pristine Cu(100), surface Cu atom (bonded to H and 8 Cu, and to Si of the adsorbate; 0.1 Å above the adsorbate-free surface's top heavy atom; one of 3 alike) beside reacted SiH3(NiPr2) (split into C6H16NSi (on Cu) and H (on Cu)), adsorbate coverage of 0.99 per nm²
functional: PBEsol ΔSCF on r2SCAN+rVV10 geometries
remark: its lab check passed, but had no case like this; other products may be lower
Cu 2p3/2 BE (vs. E_F, one-point calibration to experiment): 933.03 eV
Cu 2p3/2 chemical shift referenced to the substrate's own Cu 2p3/2 line: 0.22 eV